Computed values

| crystal | symmetry | system | method | result |
|---|---|---|---|---|
| Ba2SbN3 | Cmc2_1 | - | r2SCAN | calculated density 6.51 g/cm³; energy relative to competing phases 334 meV per atom; cohesive energy per atom 3.92 eV per atom |
| Ba24LaO25 | R-3m | (50-52) surface | r2SCAN | r²SCAN ΔE_ads(H) 0.41 eV |
| MnHg8P14S | Cm | - | r2SCAN+rVV10 | shear modulus 16 GPa; elastic modulus (E) 41 GPa |
| Hg3GaF6 | R-3m | - | DD-RSH-CAM with spin-orbit coupling | theoretical DD-RSH-CAM direct–fundamental gap difference Eg,dir − Eg 0.02 eV |
| Hf2Fe3Si | P63/mmc | - | r2SCAN | shear modulus 113 GPa; elastic modulus (E) 277 GPa |
| Ge53Te | F-43m | - | r2SCANh | theoretical band gap 0.00 eV |
| YAuS2 | R-3m | P_{S} center | the study of a defect (r2SCAN+rVV10, against HSE06's band edges) | defect formation energy at mid-gap under the most favorable growth conditions 2.97 eV |
| PdCr2O6 | P2/m | (20-1) surface | r2SCAN | E_vac − EF 6.61 eV |
| CuInHfSe3 | Cmcm | - | r2SCAN | formation energy -0.93 eV per atom |
| NbCu2Hg2 | I4/mmm | (001) surface, slab: large | r2SCAN | r²SCAN ΔE_ads(H) 0.50 eV |
| Nb4CoGa | Pm | - | r2SCAN | mean atomic volume 16.1 A^3/atom |
| Au2SiTe3 | Cmc21 | (100) surface | r2SCAN | ionization energy 5.37 eV |
| CuGaSi2P4 | I-42m | - | r2SCAN | electronic dielectric permittivity εel (r2SCAN meta-GGA) 11.13 |
| Al3SbI6 | Cm | - | r2SCAN+rVV10 | formation energy -0.60 eV per atom |
| Ti9SnS16 | P-3m1 | - | r2SCAN | formation energy -1.49 eV per atom |
| Y11AgNb3ReO28 | P1 | (01-1) surface | r2SCAN | surface formation energy 0.86 J m⁻² |
| ilmenite-type MgSnO3 | R-3 | - | r2SCAN | electronic dielectric permittivity εel (r2SCAN meta-GGA) 3.57 |
| Ba7I2F12 | I4/mmm | (001) surface | r2SCAN | ionization energy 7.16 eV |
| KCuPtS3 | P63/mcm | - | r2SCAN | shear modulus 30 GPa; elastic modulus (E) 77 GPa |
| LiNi7Mo8O32 | C2 | neutral O vacancy, O-rich | r2SCAN | E_form 0.55 eV |
| ordered K0.5Li0.5FeSi2O6 | C2/m | - | r2SCAN+U | calculated density 3.28 g/cm³ |
| Ba24RhSb5I30 | C2/m | - | HSEsol | theoretical band gap with SOC 1.83 eV; calculated density 4.43 g/cm³; energy relative to competing phases 28 meV per atom |
| Nb9Mo2C9 | P-1 | - | r2SCAN | mean atomic volume 12.1 A^3/atom |
| Al6CON4 | P2_1 | - | r2SCAN | formation energy -1.56 eV per atom |